formula  symmetry  functional  formation energy from the elements [eV/atom]
Ti2O  P42/mnm  PBEsol  -1.91